Simulation summary

clean GaAs(001)-c(4×4)β, strained by +3.0% in its plane, neutral Sb atom on As's site, slab model with a 1.35 nm² lateral cell by RPBE//r2SCAN+rVV10 (remark: r2SCAN+rVV10 missed its lab check) => segregation energy from the eighth atomic layer to the top atomic layer (negative if favourable) -0.66 eV, segregation energy from the eighth atomic layer to the second atomic layer (a fourfold site next to two anions) (negative if favourable) -0.31 eV, segregation energy from the eighth atomic layer to the second atomic layer (a threefold site next to one anion) (negative if favourable) -0.39 eV, segregation energy from the eighth atomic layer to the fourth atomic layer (negative if favourable) -0.17 eV, segregation energy from the eighth atomic layer to the sixth atomic layer (negative if favourable) 0.02 eV
monoclinic HfO2 (P21/c), Si on Hf's site next to W on Hf's site, charge -1, spin 1/2, about C1 symmetry by PBEsol on HSE06 geometries (remark: may be spin-contaminated) => net spin on all the Hf atoms 0.06 electrons, net spin on all the O atoms 0.13 electrons, net spin on all the Si atoms -0.53 electrons, net spin on all the W atoms 1.34 electrons
(01-12) FeF3 at the fivefold site, reaction Fe* + 3 F* + 2 Al(CH3)3(g) → Fe vacancy + FeF(CH3)2(g) + 2 AlF(CH3)2(g) at a top Fe atom (originally bonded to 5 F), periodic surface cell, 1.33 nm² in area by RPBE//r2SCAN+rVV10 (remark: r2SCAN+rVV10 missed its lab check on which materials etch) => overall reaction energy per atom removed 0.68 eV
CuAu-I ordered InGaAs2 (P-4m2), Pd on Ga's site, net spin 0 μB at charge +1 and 1 μB at charge 0 by HSE06 hybrid DFT (remark: such values missed their lab check) => relaxation energy (charge +1, from the geometry of charge 0) 0.05 eV, Huang Rhys factor (charge +1, from the geometry of charge 0) 3.3, effective phonon energy (charge +1, along the +1/0 configuration coordinate) 12 meV, relaxation energy (charge 0, from the geometry of charge +1) 0.06 eV, Huang Rhys factor (charge 0, from the geometry of charge +1) 3.6, effective phonon energy (charge 0, along the +1/0 configuration coordinate) 14 meV
hexagonal gallium mononitride, Fe dopant on a Ga site neighboring a B dopant on a Ga site (FeGa–BGa), charge -1, spin 2, about C1 symmetry, nucleus: Ga with 4 N at 1.90 to 2.01 Å, 3.09 Å from the atom with the most spin by HSE06 hybrid DFT (remark: the isotropic part lacks core polarization) => principal ⁶⁹Ga hyperfine value (smallest in size) 5.67 MHz, principal ⁶⁹Ga hyperfine value (middle in size) 6.74 MHz, principal ⁶⁹Ga hyperfine value (largest in size) 7.82 MHz
gas-phase dissociative ionization e⁻ + Co(vtms)(CO)2(NO) → Co(vtms)(CO)2 + NO⁺ + 2 e⁻, vtms: vinyltrimethylsilane by r2SCAN-D4//ωB97X-D3(BJ) (remark: not checked against measurements) => thermochemical threshold energy at 0 K 11.63 eV
reaction Cu(Cp)* + O* → Cu(cyclo[CCHCHCHCH])* + OH* on Cu(111) by optB88-vdW//rev-vdW-DF2 (remark: this method puts whole depositions too far uphill; an adsorbate's ring lies on the surface, and has nearly left its metal) => reaction energy (each species adsorbed separately) 0.24 eV
F at a subsurface interstitial site of Al-terminated NiAl(100), F coverage 4.5 atoms/nm² (3 per cell), most weakly bound atom at its most stable subsurface site within 2.15 Å of the surface, the rest staying adsorbed by RPBE on rescaled rev-vdW-DF2 geometries (remark: the same calculation in rev-vdW-DF2 missed its lab check on pure metals; metastable, as a structure with another adatom moved lies lower; reference state: metastable, as a structure with another adatom moved lies lower) => energy relative to F on the surface 3.86 eV
ZrSi2 (Cmcm), interstitial Ar, most stable site, Ar taken from Ar gas by RPBE on rescaled r2SCAN geometries (remark: not checked against measurements) => solution energy (without zero-point energy) 8.39 eV, solution energy (with zero-point energy from r2SCAN) 8.44 eV
Si2N2O on Si(001), N atom (bonded to 3 Si at 1.69 to 1.83 Å; 3.5 Å from the defect's centre; 0.3 Å into the Si from the interface) at an N vacancy (charge +1; 3.2 Å into the amorphous Si2N2O from the interface) in a stack by HSE06 hybrid DFT (remark: one small model of the interface) => intrinsic-atomic-orbital (IAO) charge of N (ground state) -1.04 e
a-Hf2Si2O5N2, reaction Hf-N + H2 → Hf-H + H-N of one molecule with one Hf-N bond, single typical site, bond length 2.22 Å, target Hf coordination: 3 O and 4 N, leaving N coordination: 4 Hf, angles to the bond at N: 94°, 112°, 113° by transition-state theory on r2SCAN+rVV10 (remark: not checked against measurements; a learned potential made the glass; other bonds change too; the search is unsure in glasses with a metal; the attacked bond doesn't fully break; no tunnelling or back reaction) => log10 of the rate constant in s⁻¹ (once the molecule is beside the bond, 400 °C) -3.7, log10 of the rate constant in s⁻¹ (once the molecule is beside the bond, 900 °C) 2.6
N2H4 on the (211) surface of iridium precovered with 9.1 NH species per nm², slab area 1.09 × 10⁻¹⁴ cm² per cell by rev-vdW-DF2 => shortest bond from adsorbate N to surface Ir 2.15 Å, N-H bond length within the adsorbate 1.03 Å, N-N bond length within the adsorbate 1.45 Å
reaction MoO2(acac)2* + O* → MoO2(CH3C(O)CHC(CH2)O)(acac)* + OH* on Mo(321) precovered with 7.8 O per nm², 1.67 nm² cell, acac: acetylacetonate by harmonic transition-state theory on optB88-vdW//rev-vdW-DF2 (remark: the same calculation in rev-vdW-DF2 missed its lab check on clean surfaces' barriers; the layer rearranges into a higher form than its reference, and a lower one may exist; no saddle, and the path may rise further; may be too fast, as any rise to the separated fragments isn't counted) => log10 of the forward rate constant in s⁻¹ (200 °C, per site at unit coverages) -4.0, log10 of the forward rate constant in s⁻¹ (300 °C, per site at unit coverages) -1.5, log10 of the forward rate constant in s⁻¹ (400 °C, per site at unit coverages) 0.2
ordered Hf0.5Zr0.5O2 (P-1, no. 2), Cu dopant on a Hf site (CuHf), ordered alloy by r2SCAN meta-GGA (remark: this charge state isn't settled) => distance from the Cu atom to its nearest neighbour, O (charge +3) 1.82 Å, displacement of the Cu atom from the lattice site (charge +3) 0.64 Å
HfO2/SiO2/Si0.75Ge0.25(001) (channel strained to Si), Si atom (bonded to 3 Si at 2.36 to 2.38 Å and 1 Ge at 2.42 Å; 5.6 Å from the defect's centre; 1.7 Å into the Si0.75Ge0.25 from the Si0.75Ge0.25/SiO2 interface at the channel's upper face) at interstitial H (charge 0; spin moment 1 μB; 1.4 Å into the amorphous SiO2 from the Si0.75Ge0.25/SiO2 interface at the channel's upper face) in a stack by HSE06 hybrid DFT (remark: one small model of the interface; the alloy is an ordered stand-in) => intrinsic-atomic-orbital (IAO) charge of Si (ground state) -0.14 e
a single Hf adatom at a close-packed step of Pt(100) by transition-state theory on PBEsol with r2SCAN+rVV10's prefactor (remark: the same calculation in r2SCAN+rVV10 missed its lab check on barriers; the adatom is metastable, as it's lower once it enters or rearranges the surface) => rate per path of descending the step by a hop (25 °C) 2.5e-21 s⁻¹, rate per path of descending the step by a hop (100 °C) 1e-14 s⁻¹, rate per path of descending the step by a hop (250 °C) 3.7e-07 s⁻¹, rate per path of descending the step by a hop (400 °C) 0.0057 s⁻¹